Simulation summary

compound & symmetry & case & method & remark & result \\
\hline
Ca2Zn7Al & P-4m2 & - & DFT-PBEsol & - & near-Fermi-level density of states (DOS, window half-width ≈ 0.2 eV) 0.458 states/eV per atom \\
cubic Ti7Te & Fm-3m, No. 225 & external pressure of 3 GPa & LDA (VWN) & - & near-Fermi-level density of states (DOS, window half-width ≈ 0.2 eV) 1.375 states/eV per atom \\
rhombohedral CrV2MoO6 & R3, No. 146 & (0001)-plane biaxial strain: -1.6% & MS0 & doubtful & near-Fermi-level density of states (DOS, window half-width ≈ 0.2 eV) 0.508 states/eV per atom; spin polarization P close to the Fermi level 24.52 %; largest local spin magnetic moment μ_spin 2.561 μ_B \\
trigonal AgCu8 & P-31m, No. 162 & uniaxial [1-100] strain of -0.5% & DFT-r2SCAN & doubtful: the k-mesh, or the interpolation on it, may be too coarse & near-Fermi-level density of states (DOS, window half-width ≈ 0.2 eV) 0.249 states/eV per atom \\
rhombohedral NbBSe & R-3m, No. 166 & - & optB88-vdW & - & near-Fermi-level density of states (DOS, window half-width ≈ 0.2 eV) 0.248 states/eV per atom \\
rhombohedral As4Te3 & R-3m, No. 166 & - & DFT-r2SCAN & - & near-Fermi-level density of states (DOS, window half-width ≈ 0.2 eV) 0.085 states/eV per atom \\
tetragonal Pt5Cu3 & P4/mmm, No. 123 & - & GAM & - & near-Fermi-level density of states (DOS, window half-width ≈ 0.2 eV) 1.193 states/eV per atom \\
TaNbCo3Al3 & P4mm & +2% biaxial strain in the (001) plane & DFT-PBEsol & - & near-Fermi-level density of states (DOS, window half-width ≈ 0.2 eV) 0.835 states/eV per atom; strain-induced change in total energy 6.023 meV atom⁻¹; mean biaxial stress (tension positive) 3.805 GPa \\